When La$_2$Pd$_2$Ge (space group #127) is calculated with DFT-PBEsol, the V/N is 22.6 Å3/atom.
When Sr5CaO6 (space group C2/m) is calculated with DFT (r2SCAN), the V/N is 16.6 Å3/atom.